Crystal, System, Functional, Remark, Result
gas-phase reaction SiH2I2 → SiI2 + H2, -, PBE0-D3(BJ), -, magnitude of the transition state's imaginary frequency 1336 cm-1; shortest Si-H distance in the transition state (breaking bond) 1.513 Å; longest Si-H distance in the transition state (breaking bond) 1.658 Å; H-H distance in the transition state (forming bond) 1.203 Å
gas-phase reaction SiH3(NHiPr) → SiH3(NH2) + propene, -, r2SCAN-D4//PBE0-D3(BJ), not checked against measurements, activation enthalpy at 298 K (one step) 282.9 kJ/mol
"on Mo(321), the step SiH3OC(CH3)(CHC(CH3)(O))(a) → acac(a) + SiH3(a)", acac: acetylacetonate, optB88-vdW//rev-vdW-DF2, "the same calculation in rev-vdW-DF2 missed its lab check; a lower, chelated state may have been missed; it probably has a faster way to split", activation barrier from the adsorbed reactant 0.19 eV
unpassivated silicon (100) in the p(2×2) tilted-dimer structure, "C atom (bonded to 3 H and N; one of 6 alike) of intact adsorbed SiH(NMe2)3, adsorbate coverage of 0.85 per nm²", HSE06 ΔSCF on r2SCAN+rVV10 geometries, "its lab check passed, but had no case like this; at best metastable, as a reacted form is lower", "core-level C 1s binding energy (from the vacuum level of the adsorbate-free surface, calibrated to one measured line) 292.66 eV"